First-principles data

compound	space group	system	functional	result
SrPd2Si2 (strontium palladium silicide)	P4/nmm	+1.12% shear strain between [001] and [110]	HLE17	density of states within about 0.2 eV of the Fermi level 0.453 states/eV per atom
SnTe2	P63mc	-3% biaxial strain in the (0001) plane	r2SCAN+rVV10	density of states within about 0.2 eV of the Fermi level 0.347 states/eV per atom; mean in-plane stress, positive in tension -2.068 GPa
intermetallic IrRuZnGa	F-43m	-2% biaxial strain in the (110) plane	LDA	density of states within about 0.2 eV of the Fermi level 0.910 states/eV per atom; mean Fermi velocity 4.422 10⁵ m/s
Au3Sb	Pm-3m	-	PBEsol	density of states within about 0.2 eV of the Fermi level 0.308 states/eV per atom; mean Fermi velocity 10.05 10⁵ m/s
ScNb3C2P2	P3m1	-0.5% uniaxial strain along [1-100]	PBEsol	density of states within about 0.2 eV of the Fermi level 0.231 states/eV per atom; energy relative to the unstrained cell 0.298 meV/atom; uniaxial stress, positive in tension -1.446 GPa
Y3Au	Cmcm	-	vdW-DF-C09	density of states within about 0.2 eV of the Fermi level 1.449 states/eV per atom
intermetallic Mg3Ni2PdGa3	P-6	+1% uniaxial strain along [11-20]	vdW-DF	density of states within about 0.2 eV of the Fermi level 0.433 states/eV per atom
intermetallic Nb3Ga2	P4/mbm	on the lattice of Nb3Sn2	PBEsol	density of states within about 0.2 eV of the Fermi level 0.481 states/eV per atom
Nb4GaC2As	P-6m2	at 3 GPa	TM	density of states within about 0.2 eV of the Fermi level 0.350 states/eV per atom
intermetallic Ca2IrRhZn4	Amm2	-	PBEsol	density of states within about 0.2 eV of the Fermi level 0.401 states/eV per atom
Ti4MoGeSi2	Imm2	-1.2% biaxial strain in the (001) plane	PBEsol	density of states within about 0.2 eV of the Fermi level 0.650 states/eV per atom; energy relative to the unstrained cell 2.391 meV/atom; mean in-plane stress, positive in tension -2.284 GPa
Au3Pd7	C2/m	-	WC	density of states within about 0.2 eV of the Fermi level 1.317 states/eV per atom
SnHg3STe3	P3m1	-	r2SCAN	density of states within about 0.2 eV of the Fermi level 0.072 states/eV per atom
intermetallic Hf2Mn3Ir	R-3m	spins up-up-down	LDA	density of states within about 0.2 eV of the Fermi level 1.274 states/eV per atom; spin polarisation near the Fermi level -1.08 %; largest spin moment on one atom 0.806 μB
ordered ScSe0.2Te0.8	R-3m	-	WC	density of states within about 0.2 eV of the Fermi level 0.744 states/eV per atom
Ti6In2N (titanium indium nitride)	P-3m1	at 1.5 GPa	PBEsol	density of states within about 0.2 eV of the Fermi level 1.198 states/eV per atom